crystal & space group & method & cell volume per atom [Å3/atom] \\
\hline
Bi6Se4S2Te3 & Cm & HSE06+D3 & 30 \\